a-Hf$_2$Si$_2$O$_5$N$_2$, reaction Hf-O + NH3 → Hf-NH2 + H-O of one molecule with one Hf-O bond, one bond chosen for product stability, 1.96 Å long, coordination 6 O at the attacked Hf and 2 Hf at the leaving O, angle at that O 147° / transition-state theory on r2SCAN+rVV10 (remark: not checked against measurements; a learned potential made the glass; other bonds change too; the search is unsure in glasses with a metal; the attacked bond doesn't fully break; no tunnelling or back reaction) / log10 of the rate per bond in s⁻¹ (in equilibrium with the gas at 1 bar, 400 °C): 3.5 / log10 of the rate per bond in s⁻¹ (in equilibrium with the gas at 1 bar, 900 °C): 5.3
a-CaMgSi$_2$O$_6$, reaction Ca-O + H2 → Ca-H + H-O of one molecule with one Ca-O bond, at one 2.45 Å bond picked for a low product, with the attacked Ca bonded to 5 O, and the leaving O to 1 Si, 1 Mg and 1 Ca at angles of 98° and 137° to the bond / transition-state theory on r2SCAN+rVV10 (remark: not checked against measurements; a learned potential made the glass; other bonds change too; the search is unsure in glasses with a metal; no tunnelling or back reaction) / log10 of the rate per bond in s⁻¹ (in equilibrium with the gas at 1 bar, 400 °C): -3.1 / log10 of the rate per bond in s⁻¹ (in equilibrium with the gas at 1 bar, 900 °C): 0.9
amorphous hydrogenated silicon with 10 at.% hydrogen content (simulated as H$_{12}$Si$_{108}$), reaction Si-H + H2S → Si-SH + H2 of one molecule with one Si-H bond, representative 1.49 Å Si–H bond, attacked Si with 1 H + 3 Si neighbours, leaving H with 1 Si / transition-state theory on r2SCAN+rVV10 (remark: not checked against measurements; a learned potential made the glass; other bonds change too; some cells of the glass have a lower form; may be several orders of magnitude too high; no tunnelling or back reaction) / log10 of the rate per bond in s⁻¹ (in equilibrium with the gas at 1 bar, 25 °C): -29.1
a-MgSiO$_3$, reaction Mg-O + NH3 → Mg-NH2 + H-O of one molecule with one Mg-O bond, at one 1.91 Å bond chosen for a low-lying TS, where the attacked Mg has 5 O neighbors and the leaving O has 1 Si and 2 Mg, at 88° and 170° to the bond / transition-state theory on r2SCAN+rVV10 (remark: not checked against measurements; a learned potential made the glass; other bonds change too; the search is unsure in glasses with a metal; the attacked bond doesn't fully break; no tunnelling or back reaction) / log10 of the rate per bond in s⁻¹ (in equilibrium with the gas at 1 bar, 400 °C): 4.2 / log10 of the rate per bond in s⁻¹ (in equilibrium with the gas at 1 bar, 900 °C): 5.0
a-Zn$_2$SiO$_4$, reaction Si-O + NH3 → Si-NH2 + H-O of one molecule with one Si-O bond, single reaction site chosen for low E$_{product}$, 1.65 Å bond, first shell of attacked Si: 4 O, of leaving O: 1 Si and 2 Zn, θ at O = 119° and 123° relative to the bond / transition-state theory on r2SCAN+rVV10 (remark: not checked against measurements; a learned potential made the glass; other bonds change too; the search is unsure in glasses with a metal; rough, as the saddle's unstable mode wasn't resolved; no tunnelling or back reaction) / log10 of the rate per bond in s⁻¹ (in equilibrium with the gas at 1 bar, 400 °C): -8.6 / log10 of the rate per bond in s⁻¹ (in equilibrium with the gas at 1 bar, 900 °C): -3.0
amorphous TiSi2O6, reaction Si-O + NH3 → Si-NH2 + H-O of one molecule with one Si-O bond, at one 1.61 Å bond picked for a low product, with the attacked Si bonded to 4 O, and the leaving O to 1 Si and 1 Ti at an angle of 159° to the bond / transition-state theory on r2SCAN+rVV10 (remark: not checked against measurements; a learned potential made the glass; other bonds change too; the search is unsure in glasses with a metal; the highest of 3 saddles; rough, as the saddle's unstable mode wasn't resolved; includes a lasting rearrangement of the glass; no tunnelling or back reaction) / log10 of the rate per bond in s⁻¹ (in equilibrium with the gas at 1 bar, 400 °C): 4.3 / log10 of the rate per bond in s⁻¹ (in equilibrium with the gas at 1 bar, 900 °C): 4.5
a-Y$_2$Si$_2$O$_7$, reaction Si-O + HF → Si-F + H-O of one molecule with one Si-O bond, for one representative 1.64 Å Si–O bond, attacked Si coordinated by 4 O, leaving O by 2 Si, Si–O–Si angle 134° / transition-state theory on r2SCAN+rVV10 (remark: not checked against measurements; a learned potential made the glass; other bonds change too; may be several orders of magnitude too high; the search is unsure in glasses with a metal; rough, as the saddle's unstable mode wasn't resolved; leaves out any barrier to the bond's final parting; no tunnelling or back reaction) / log10 of the rate per bond in s⁻¹ (in equilibrium with the gas at 1 bar, 25 °C): -12.4